Calculated properties

H2 adsorbed on Rh(111) precovered with 7.9 NH per nm², 1.01 nm² cell | optB88-vdW//rev-vdW-DF2 (remark: a rough estimate, and no saddle) | penetration barrier through the adlayer, relative to the gas-phase molecule: 0.30 eV
Ru(CO)5 adsorbed on the C2H5-precovered Al-terminated RuAl(100) surface (5.0 C2H5/nm²), 1.61 nm² cell | r2SCAN+rVV10//rev-vdW-DF2 (remark: a rough estimate, and no saddle) | penetration barrier through the adlayer, relative to the gas-phase molecule: 0.77 eV
N2O on Cl-precovered Ir(111) (7.8 Cl/nm²), 1.03 nm² cell | optB88-vdW//rev-vdW-DF2 (remark: the search may have missed a lower arrangement of the layer; a rough estimate, and no saddle) | penetration barrier through the adlayer, relative to the gas-phase molecule: 0.09 eV